DFT results

Calculations on CuCa₅ [Pmma] with DFT-r2SCAN yield a volume of 36.2 Å³/atom.
With r²SCAN+rVV10, we obtain for Ba2BeSb2 [Ibam] a formation energy of -0.96 eV/atom.
Calculations on Mg2Au3Al5 [Cmc21] with DFT-r2SCAN yield an electrons per atom (filled shells, Au 5d) of 9.6, a band centre from the Fermi level (filled shells, Au 5d) of -5.99 eV, an electrons per atom (filled shells, Al 3p) of 2.5 and a band centre from the Fermi level (filled shells, Al 3p) of -3.74 eV.
Calculations on L21 SnCo₂Sc with DFT-r2SCAN yield a states at the Fermi level of 0.26 per eV per atom.